one V atom on free-standing monolayer GaS with one S vacancy in the upper face by r2SCAN+rVV10 (remark: not checked against measurements) → through-plane migration barrier across the sheet from the deepest site 2.76 eV
isolated Sc atom on defective free-standing ML 1T-PtS₂ (one V_S, upper S sublayer) by r2SCAN+rVV10 (remark: not checked against measurements; at its deepest site the atom has taken the place of one Pt, which it pushed off; a lower state that displaces an atom of the sheet isn't counted) → through-plane migration barrier across the sheet from the deepest site 2.00 eV
Sn adatom on a free-standing 1T-PtSe₂ monolayer with a nearest-neighbour Se divacancy across the layer, one vacancy in the top and one in the bottom face by rev-vdW-DF2 on r2SCAN+rVV10 geometries (remark: not checked against measurements; leaving the opening costs more) → through-plane migration barrier across the sheet from the deepest site 1.22 eV
one Re atom on free-standing monolayer 1H-MoTe2 with one Mo vacancy by rev-vdW-DF2 on r2SCAN+rVV10 geometries (remark: not checked against measurements; leaving the opening costs more) → through-plane migration barrier across the sheet from the deepest site 5.92 eV
single O atom on a pristine freestanding 1H-WSe₂ monolayer by RPBE-D3(0) on r2SCAN+rVV10 geometries (remark: r2SCAN+rVV10 missed the one such barrier measured; a lower site may be missing; the highest hop lies on one face, not in the crossing; partly strain, at r2SCAN+rVV10's lattice constant) → activation energy for passage through the sheet from the lowest-energy site 1.73 eV
isolated Pt atom on a suspended pristine 1T-HfSe₂ monolayer by rev-vdW-DF2 on r2SCAN+rVV10 geometries (remark: not checked against measurements) → through-plane migration barrier across the sheet from the deepest site 1.33 eV
one Mn atom on free-standing pristine monolayer 1H-WSe₂, at 6% biaxial tension by HSE06+rVV10 on r2SCAN+rVV10 geometries (remark: not checked against measurements; assumes that the spin changes freely) → through-plane migration barrier across the sheet from the deepest site 0.96 eV
one zinc atom on an unsupported 1H-MoTe₂ monolayer with a pair of tellurium vacancies stacked directly above one another in the two faces by HSE06+rVV10 on r2SCAN+rVV10 geometries (remark: not checked against measurements; the path didn't fully converge; may not be converged; assumes that the spin changes freely; leaving the opening costs more; at its deepest site the atom has taken the place of one Mo, which it pushed off) → through-plane migration barrier across the sheet from the deepest site 1.06 eV
W single atom + V_S(top) in free-standing 1H-TaS₂ monolayer by r2SCAN+rVV10 on rev-vdW-DF2 geometries (remark: not checked against measurements; noisy, as this method makes the sheet falsely magnetic) → through-plane migration barrier across the sheet from the deepest site 2.17 eV